DFT results

Ba<sub>2</sub>SrO(O<sub>2</sub>)<sub>2</sub> (I4/mmm, no. 139)
functional: r2SCAN, of the electrons alone, at long wavelengths
birefringence Δn: 0.097
real part of the refractive index: 1.870

Sc<sub>8</sub>HfB<sub>12</sub>N<sub>2</sub>F (P-3m1, no. 164), (0001) facet
functional: r2SCAN meta-GGA
surface energy γ: 0.16 J m-2

LiTlF<sub>4</sub> (P6<sub>3</sub>mc, no. 186)
functional: r2SCAN meta-GGA
calculated E<sub>g</sub>: 3.19 eV

WNiPt (C2/c, no. 15)
functional: r2SCAN meta-GGA
total magnetic moment per atom: 0.00 Bohr magnetons per atom

Hf<sub>3</sub>AsS<sub>3</sub> (P6<sub>3</sub>/m, no. 176)
functional: r2SCAN meta-GGA
shear modulus: 42 GPa
tensile modulus: 105 GPa

Ag<sub>2</sub>Mg<sub>2</sub>O<sub>3</sub> (R-3m, no. 166)
functional: r2SCAN meta-GGA
shear modulus: 53 GPa
tensile modulus: 141 GPa

RbKCuP (Pnma, no. 62)
functional: r2SCAN+rVV10
total magnetic moment per atom: 0.00 Bohr magnetons per atom

Li3N (Pm-3n)
functional: HSE06 hybrid DFT
calculated minimum direct energy gap: 4.29 eV
ρ<sub>calc</sub>: 1.87 g/cm3
formation energy with respect to competing phases: 186 meV/atom
experiment: Li3N (phase not stated): density 1.27 g/cm³ (hexagonal)